* orthorhombic HfTi2SiO8 [Cmm2, orthorhombic], (100) surface plane, film thickness 9.6 Å: HISS+SOC (remark: doubtful: it includes the strain energy of another functional's geometry) surface energy 1.03 J/m²
* tetragonal PuMn2Si2 [I4/mmm, tetragonal], (100) surface plane, film thickness 7.6 Å: DFT-r2SCAN (remark: doubtful: it includes the strain energy of another functional's geometry) surface energy 1.85 J/m²
* hexagonal Zr6Ga2Al [P-62m, hexagonal], (10-10) surface plane, film thickness 6.5 Å: PET-OMAD-S (machine-learned potential) surface energy 1.76 J/m²
* Pt4AuSn [P21/m], (001) surface, 13.8 Å film: DFT-r2SCAN surface energy 1.09 J/m²
* palladium (Pd), (311) surface plane, film thickness 10.5 Å: vdW-DF-C09 (remark: doubtful: it includes the strain energy of another functional's geometry) surface energy 2.26 J/m² [observed: Pd (fcc, Fm-3m): mean surface energy = 2.1 J/m²]
* tetragonal Zr2RuZn [P4/mmm, tetragonal], (110) surface plane, film thickness 4.6 Å: PET-MAD-S 1.6 (machine-learned potential) surface energy 1.63 J/m²
* tetragonal La5AgIn4 [P4/mmm, tetragonal], (110) surface plane, film thickness 5.2 Å: DFT-HSE06 (remark: doubtful: it includes the strain energy of another functional's geometry) surface energy 0.74 J/m²
* trigonal ordered In0.25Al0.75P0.25As0.75 [P3m1, trigonal], (11-20) surface plane, film thickness 8.1 Å: DFT-PBEsol surface energy 0.64 J/m²